Calculated properties

compound	space group	theory	result
triclinic NaAuI6	P-1, No. 2	r2SCAN+rVV10	compression modulus 9 GPa
orthorhombic Nb2Rh3Pt	Cmmm, No. 65	r²SCAN	Im ε_inter at ħω = 0.5 eV 61; Im ε_inter at ħω = 0.75 eV 49; Im ε_inter at ħω = 1 eV 47; Im ε_inter at ħω = 1.25 eV 38; Im ε_inter at ħω = 1.5 eV 42; Im ε_inter at ħω = 2 eV 39